Calculated properties

compound & system & method & remark & open-circuit LA velocity along c, v_L^D [km/s] \\
\hline
wurtzite GaN doped with 33.3% Sc on the cation sites, with the dopants aligned in continuous columns along the c axis & supercell of Ga₃₂Sc₁₆N₄₈, σ_ij = 0 for all components & LDA & not checked against measurements & 7.24 \\
(Ca, Hf)-codoped w-AlN with Ca on 16.7% and Hf on 16.7% of cation sites & (0001) film, equibiaxial strain -3%, one SQS realization, cell contents Al₃₂Ca₈Hf₈N₄₈ & r²SCAN & not checked against measurements & 7.85 \\
(Zn, Si)-codoped w-AlN with Zn on 16.7% and Si on 16.7% of cation sites & (0001) film, equibiaxial strain 0%, one SQS realization, cell contents Al₃₂Zn₈Si₈N₄₈ & r²SCAN & not checked against measurements & 10.30 \\
wurtzite AlN with Zn on 8.33% of the cation sites and Sn on 8.33% of the cation sites & stress-free, one quasi-random Al40Zn4Sn4N48 cell & LDA & - & 9.64 \\
wurtzite AlN alloyed with B at 8.33% of cation sites, with B filling contiguous (0001) planes in turn & supercell of Al₄₄B₄N₄₈, σ_ij = 0 for all components & HSE & - & 11.33 \\
Sc-substituted wurtzite AlN (33.3% cation-site substitution) & (0001) film, equibiaxial strain -3%, one SQS realization, cell contents Al₃₂Sc₁₆N₄₈ & GGA-PBEsol & not checked against measurements & 9.20 \\
Cd-substituted wurtzite ZnO (33.3% cation-site substitution) & fully relaxed, single Zn₃₂Cd₁₆O₄₈ SQS & r2SCAN+rVV10 & not checked against measurements & 5.64 \\
Be-substituted wurtzite ZnO (8.33% cation-site substitution) & fully relaxed, single Zn₄₄Be₄O₄₈ SQS & r2SCAN+rVV10 & not checked against measurements & 6.69 \\